First-principles data

With HSE06, we obtain for NaLuAs2O7 [C2] a calculated minimum direct band gap of 5.73 eV, a calculated electronic band gap E_g with SOC included of 5.68 eV and a calculated minimum direct band gap with spin-orbit coupling of 5.73 eV.
Calculations on RbPbTmCl6 [P312] with HSE06 (remark: 4f levels left out) yield a calculated minimum direct band gap of 5.63 eV.
With HSE06, we obtain for Ca6N3ICl2 [P-3m1] a calculated minimum direct band gap of 3.52 eV, a calculated electronic band gap E_g with SOC included of 3.02 eV and a calculated minimum direct band gap with spin-orbit coupling of 3.29 eV.
With HSE06, we obtain for Sr2Ru3O8 [C2/m] a calculated minimum direct band gap of 1.94 eV.
Calculations on Ba2ZnNpS5 [Cmc21] with HSE06 yield a calculated minimum direct band gap of 2.47 eV.
With HSE06, we obtain for LiMgWF6 [P-31c] a calculated minimum direct band gap of 3.89 eV.
Calculations on AuInS [P21/c] with HSE06 yield a calculated minimum direct band gap of 1.51 eV, a calculated electronic band gap E_g with SOC included of 1.37 eV and a calculated minimum direct band gap with spin-orbit coupling of 1.55 eV.
With GW (G0W0@r2SCAN), we obtain for In2TeS4 [I4/m] a calculated minimum direct band gap of 2.95 eV, a spectral weight of the quasiparticle peak at the VBM of 0.76, a quasiparticle weight at the conduction band minimum of 0.79, a calculated electronic band gap E_g with SOC included of 2.66 eV and a calculated minimum direct band gap with spin-orbit coupling of 2.96 eV.
With HSE06, we obtain for C13H16O2 [P21] a calculated minimum direct band gap of 4.45 eV and a calculated electronic band gap E_g with SOC included of 4.36 eV.
Calculations on Rb2LaDyS4 [P2/m] with r2SCAN+rVV10 (remark: 4f levels left out) yield a calculated minimum direct band gap of 2.72 eV.
Calculations on Cs8In2O7 [P21/c] with HSE06 yield a calculated minimum direct band gap of 3.47 eV and a calculated electronic band gap E_g with SOC included of 3.39 eV.
With HSE06, we obtain for Rb5O2Br [Cmcm] a calculated minimum direct band gap of 1.67 eV and a calculated electronic band gap E_g with SOC included of 1.67 eV.
With HSE06, we obtain for olivine manganese(II) orthogermanate a calculated minimum direct band gap of 2.89 eV.
Calculations on Sc2NpPuO8 [Cmmm] with r2SCAN yield a calculated minimum direct band gap of 0.97 eV.
Calculations on Pb2NpCl8 [C2/m] with HSE06 yield a calculated minimum direct band gap of 3.15 eV.
Calculations on K3Na2NpO6 [C2/m] with HSE06 yield a calculated minimum direct band gap of 3.32 eV, a calculated electronic band gap E_g with SOC included of 2.91 eV and a calculated minimum direct band gap with spin-orbit coupling of 2.93 eV.
With HSE06, we obtain for BiMnIn2S6 [P-1] a calculated minimum direct band gap of 0.93 eV and a calculated electronic band gap E_g with SOC included of 0.72 eV.
With HSE06, we obtain for CaZrSi2O7 [C2] a calculated minimum direct band gap of 6.61 eV and a calculated electronic band gap E_g with SOC included of 6.59 eV.
Calculations on Ba2InAsTe5 [Cmc21] with HSE06 yield a calculated minimum direct band gap of 1.58 eV, a calculated electronic band gap E_g with SOC included of 1.18 eV and a calculated minimum direct band gap with spin-orbit coupling of 1.28 eV.
Calculations on GaVF6 [R-3] with HSE06 yield a calculated minimum direct band gap of 3.78 eV.
With r2SCAN+rVV10, we obtain for AlP3N3Cl9 [Pmn21] a calculated minimum direct band gap of 4.30 eV.
Calculations on Rb5InI6 [C2/m] with HSE06 yield a calculated minimum direct band gap of 4.12 eV, a calculated electronic band gap E_g with SOC included of 4.02 eV and a calculated minimum direct band gap with spin-orbit coupling of 4.02 eV.
Calculations on BaPt(CN)4·4H2O [C2/c] with HSE06 yield a calculated minimum direct band gap of 2.02 eV, a calculated electronic band gap E_g with SOC included of 1.89 eV and a calculated minimum direct band gap with spin-orbit coupling of 1.89 eV.
Calculations on LiPtRhO4 [Imma] with HSE06 yield a calculated minimum direct band gap of 2.82 eV, a calculated electronic band gap E_g with SOC included of 2.90 eV and a calculated minimum direct band gap with spin-orbit coupling of 2.90 eV.